Simulation summary

crystal, symmetry, method, electron effective mass [mₑ]
PbSbAsO₆, P3̄1c, DFT (PBEsol), 0.37
InVO₃, R3̄, DFT (PBEsol), 3.10